DFT results

wurtzite aluminum nitride, substitutional Li impurity at the Al site, charge +1, spin 3/2, about C3v symmetry, nucleus: Al with 4 N at 1.87 to 1.90 Å, 1.9 Å from the atom with the most spin, mean of 6 alike | r2SCAN on HSE06 geometries | quadrupole coupling constant CQ(²⁷Al): 3.40 MHz | net unpaired spin inside the atomic Voronoi polyhedron: -0.004 electrons
theta-Al2O3 (C2/m), F on O's site next to Mg on Al's site, charge -1, spin 1/2, on the O site with 3 Al at a mean 1.83 Å and the Al site with 6 O at a mean 1.93 Å, about C1 symmetry, nucleus: Al with 3 O at 1.77 to 1.80 Å and 1 F at 1.89 Å, with the most spin | HSE06 (remark: this charge is never the stable one) | quadrupole coupling constant CQ(²⁷Al): 10.2 MHz | electric field gradient asymmetry parameter: 0.60 | net unpaired spin inside the atomic Voronoi polyhedron: 0.311 electrons | site-projected net spin of s character (PAW sphere): 0.064 electrons | p-projected spin magnetization within the atom's PAW sphere: 0.060 electrons | d-projected spin magnetization within the atom's PAW sphere: 0.017 electrons